Simulation summary

When the reaction Zr-O + HCl → Zr-Cl + H-O of one molecule with one Zr-O bond in amorphous ZrO2 network (at one 2 Å bond picked for a low transition state, with the attacked Zr bonded to 6 O, and the leaving O to 2 Zr at an angle of 146° to the bond, in the product) is calculated with r2SCAN+rVV10 (remark: a learned potential made the glass; other bonds change too; the molecule falls apart with next to no barrier; the attacked bond doesn't fully break), the Bader charge of the attacked Zr is 2.62 e, the Bader charge of the leaving O is -1.36 e, the Bader charge of the molecule's Cl is -0.69 e and the Bader charge of the transferred H is 0.64 e.